First-principles data

formula & symmetry & system & measured & functional & work function Φ [eV] \\
\hline
TiAl3-type TaPd3(001) surface & - & - & - & r²SCAN & 4.25 \\
Ti5Si3 & P63/mcm & (10-11) surface & Ti5Si3 (P63/mcm): work function 3.71 eV & r²SCAN & 3.55 \\
Y2Ru(010) surface & Pnma & - & - & r²SCAN & 2.81 \\
Mn3Fe5(131) surface & Cmmm & - & - & r²SCAN & 4.01 \\
BaCd4Ge3(102) surface & P4/mmm & - & - & r²SCAN & 3.76 \\
ZrFe5Si3(100) surface & P2_1/m & - & - & r²SCAN & 3.91 \\
TiV5 & P-1 & (122) surface & - & r²SCAN & 4.32 \\
ScNi5 & P6/mmm & (11-21) surface & - & r²SCAN & 4.44 \\
δ-AuSn(10-12) surface & P6_3/mmc & - & - & r²SCAN & 4.65 \\
MgRhGe2(010) surface & Cmcm & - & - & r²SCAN & 3.72 \\
Sc2Zn(001) surface & Cmcm & - & - & r²SCAN & 3.53 \\
Ca2Cu2Si(110) surface & C2/c & - & - & r²SCAN & 2.22 \\
PdAs2(100) surface & C2/c & - & - & r²SCAN & 4.96 \\
ThHg2Sn(110) surface & P4/mmm & - & - & r²SCAN & 3.81 \\
Sc2Ni2Sn(061) surface & Cmmm & without spin polarization & - & r²SCAN & 3.98 \\
Ti9O2N4(01-13) surface & P-3c1 & - & - & r²SCAN & 3.16 \\
Bi3SeS2(0001) surface & P-3m1 & - & - & r2SCAN+rVV10 & 5.01 \\
Ta2CoB2(310) surface & P4/mbm & - & - & r²SCAN & 4.48 \\
delta-Ni2Al3(02-21) surface & P-3m1 & without spin polarization & - & r²SCAN & 4.23 \\
Mn5Co3 & P4/mmm & (110) surface & - & r²SCAN & 4.46 \\
Fe6GeB2(22-1) surface & C2/m & - & - & r²SCAN & 4.82 \\
CoZn3(0001) surface & P6_3/mmc & - & - & r²SCAN & 4.52 \\
nickeline (NiAs) & P63/mmc & (10-10) surface, no spin & - & r²SCAN & 4.93 \\
Fe3Ni8(113) surface & C2/m & - & - & r²SCAN & 4.99 \\
TiFeSi(120) surface & P-62m & - & - & r²SCAN & 3.63 \\
LaSnBi & Cmcm & (130) surface & - & r2SCAN+rVV10 & 3.78 \\
Fe5Ge2(11-20) surface & R-3m & - & - & r2SCAN+rVV10 & 4.66 \\
BaCuSn2(100) surface & Cmcm & - & - & r²SCAN & 3.25 \\
ScPd2B(11-22) surface & P6_222 & - & - & r²SCAN & 4.33 \\
ZrTaSb(001) surface & I4/mmm & - & - & r²SCAN & 3.19 \\
FeCo4Al(11-2) surface & C2/m & - & - & r²SCAN & 4.78 \\
ZrCuGa(10-13) surface & P6_3/mmc & - & - & r²SCAN & 3.77 \\